## LaS2 (Pnma), (001) surface
DFT-r2SCAN results
surface energy per unit area: 0.63 J/m2

## calcium hafnium oxide (Ca4Hf4O11) (#6), (0 1 0) surface
DFT-r2SCAN results
surface energy per unit area: 1.15 J/m2

## A15 Mo3Os (Pm-3n), (111) surface
DFT-r2SCAN results
surface energy per unit area: 3.24 J/m2

## sodium zinc indium telluride (NaZn2InTe4) (#82), (1 0 3) surface
DFT-r2SCAN results
surface energy per unit area: 0.31 J/m2

## KSiH3 (Pnma), (211) surface
r2SCAN+rVV10 results
surface energy per unit area: 0.27 J/m2

## intermetallic YHg3 (10-10) surface (#194)
DFT-r2SCAN results
surface energy per unit area: 0.63 J/m2

## Cu2AsS3 (0 1 0) surface (#36)
DFT-r2SCAN results
surface energy per unit area: 0.10 J/m2

## SiSe (0 1 0) surface (#63)
r2SCAN+D4 results
surface energy per unit area: 0.12 J/m2

## intermetallic Ti3VMo (1 0 0) surface (#11)
DFT-r2SCAN results
surface energy per unit area: 2.02 J/m2

## radium strontium zirconium oxide (RaSrZr2O6) (#123), (2 0 1) surface
DFT-r2SCAN results
remark: perhaps lowered by a distortion
surface energy per unit area: 1.19 J/m2

## zinc hafnium nitride (ZnHfN2) (#33), (1 2 0) surface
DFT-r2SCAN results
surface energy per unit area: 1.83 J/m2

## LaSbTe (Pnma), (102) surface
r2SCAN+rVV10 results
remark: may be polar
surface energy per unit area: 0.75 J/m2

## Ni3Sn-type La3Al (11-20) surface
DFT-r2SCAN results
surface energy per unit area: 0.89 J/m2

## W2SeS3 (P3m1), (0001) surface
r2SCAN+rVV10 results
surface energy per unit area: 0.20 J/m2

## Pr3Si2S8I (2 0 -1) surface (#15)
r2SCAN+rVV10 results
surface energy per unit area: 0.54 J/m2

## praseodymium rhodium germanide (PrRh6Ge4) (#187), (20-21) surface
DFT-r2SCAN results
surface energy per unit area: 1.65 J/m2

## CdGeN2 (Pna21), (100) surface
r2SCAN+rVV10 results
surface energy per unit area: 1.70 J/m2

## intermetallic Ca3TmRh8 (10-11) surface (#160)
DFT-r2SCAN results
surface energy per unit area: 1.66 J/m2

## NaCrSi2O6 pyroxene (1 1 0) surface
r2SCAN+U results
surface energy per unit area: 1.18 J/m2

## DyAsTe (1 0 2) surface (#62)
r2SCAN+rVV10 results
remark: may be polar
surface energy per unit area: 0.92 J/m2

## hemimorphite (Zn4Si2O7(OH)2·H2O), (1 0 0) surface
r2SCAN+rVV10 results
surface energy per unit area: 0.86 J/m2

## calcium cobalt phosphide (Ca2Co12P7) (#174), (10-10) surface
DFT-r2SCAN results
surface energy per unit area: 1.71 J/m2

## BaSrBiSbO6 (10-14) surface (#146)
DFT-r2SCAN results
surface energy per unit area: 0.78 J/m2

## sodium gallium telluride (NaGaTe2) (#140), (1 1 0) surface
DFT-r2SCAN results
surface energy per unit area: 0.17 J/m2

## CdSiBi2 (I-42d), (211) surface
r2SCAN+rVV10 results
surface energy per unit area: 0.53 J/m2

## lanthanum bismuth oxide (La3BiO7) (#63), (0 0 1) surface
r2SCAN+rVV10 results
surface energy per unit area: 1.24 J/m2

## intermetallic MnFeAl (0001) surface (#194)
DFT-r2SCAN results
remark: perhaps lowered by a distortion
surface energy per unit area: 1.91 J/m2

## lanthanum indium oxide (LaInO) (#129), (1 0 1) surface
DFT-r2SCAN results
surface energy per unit area: 0.59 J/m2

## intermetallic ErNiAl4 (0 1 0) surface (#63), no spin
DFT-r2SCAN results
surface energy per unit area: 1.47 J/m2

## intermetallic Na2ZnIn3 (0 0 1) surface (#8)
DFT-r2SCAN results
surface energy per unit area: 0.42 J/m2

## cesium magnesium phosphide (CsMg4P3) (#123), (0 0 1) surface
DFT-r2SCAN results
remark: may be polar
surface energy per unit area: 0.70 J/m2

## dysprosium platinum silicide (DyPtSi) (#62), (1 0 1) surface
DFT-r2SCAN results
surface energy per unit area: 1.27 J/m2